First-principles data

gaseous AsH2Me; PBE0-D3(BJ); electric dipole moment 0.90 D; highest occupied molecular orbital (HOMO) energy -7.29 eV; calculated HOMO-LUMO separation 6.93 eV; E_ZPVE 137.3 kJ/mol; entropy at 298 K and standard pressure 272 J/(mol K); harmonic IR peak position of the most intense band 2191 cm-1
gaseous BCl3, name: boron trichloride; ωB97M-V without VV10//ωB97X-D3(BJ); μ 0.00 D; mean static electronic polarizability ⟨α⟩ 8.30 Å^3
isolated neutral Kr–Cd atom pair, lowest electronic state found, positive if the Cd end is positive; scalar-relativistic r2SCAN; net electric dipole at a pair distance of 2.2 Å -3.63 D; net electric dipole at a pair distance of 2.4 Å -2.95 D; net electric dipole at a pair distance of 2.6 Å -2.30 D; net electric dipole at a pair distance of 2.8 Å -1.72 D; net electric dipole at a pair distance of 3 Å -1.25 D; net electric dipole at a pair distance of 3.25 Å -0.81 D
gaseous InF3; ωB97X-D3(BJ); dipole moment μ 0.01 D
gaseous GaMe(NHtBu), name: (tert-butylamido)(methyl)gallium; ωB97M-V without VV10//ωB97X-D3(BJ); μ 0.49 D
gaseous Al(HCOO)(CH3)Cl; ωB97X-D3(BJ); dipole moment μ 2.91 D
gaseous Ge(SH)4; PBE0-D3(BJ); electric dipole moment 0.01 D; highest occupied molecular orbital (HOMO) energy -7.46 eV; calculated HOMO-LUMO separation 5.75 eV; E_ZPVE 100.4 kJ/mol; entropy at 298 K and standard pressure 414 J/(mol K); harmonic IR peak position of the most intense band 414 cm-1
isolated neutral F–Al atom pair, lowest electronic state found, positive if the Al end is positive; scalar-relativistic r2SCAN; net electric dipole at a pair distance of 0.35 Å -3.26 D; net electric dipole at a pair distance of 0.4 Å -3.58 D; net electric dipole at a pair distance of 0.45 Å -3.69 D; net electric dipole at a pair distance of 0.5 Å -3.72 D; net electric dipole at a pair distance of 0.6 Å -3.71 D; net electric dipole at a pair distance of 0.7 Å -3.45 D
gaseous LaBr3; PBE0-D3(BJ); electric dipole moment 1.43 D; highest occupied molecular orbital (HOMO) energy -8.40 eV; calculated HOMO-LUMO separation 5.70 eV; E_ZPVE 4.6 kJ/mol; entropy at 298 K and standard pressure 381 J/(mol K); harmonic IR peak position of the most intense band 239 cm-1
gaseous Zr(NMe2)4; PBE0-D3(BJ); electric dipole moment 0.20 D; highest occupied molecular orbital (HOMO) energy -5.68 eV; calculated HOMO-LUMO separation 5.37 eV; E_ZPVE 851.0 kJ/mol; entropy at 298 K and standard pressure 625 J/(mol K); harmonic IR peak position of the most intense band 2960 cm-1
gaseous Cu(acac)(NCMe), NCMe: acetonitrile, acac: acetylacetonato; PBE0-D3(BJ); electric dipole moment 5.74 D; highest occupied molecular orbital (HOMO) energy -5.26 eV; calculated HOMO-LUMO separation 4.65 eV; E_ZPVE 418.0 kJ/mol; entropy at 298 K and standard pressure 513 J/(mol K); harmonic IR peak position of the most intense band 1659 cm-1
isolated neutral Si–W atom pair, lowest electronic state found, positive if the W end is positive; scalar-relativistic r2SCAN; net electric dipole at a pair distance of 2 Å 2.33 D; net electric dipole at a pair distance of 2.2 Å 2.48 D